Calculations on Mo2ReSSe5 (space group Cm) (-2.4% (001) biaxial strain, out-of-plane dimension fixed) with rVV10 yield a lowest optical phonon at the zone centre (negative if imaginary) of 61.51 cm⁻¹.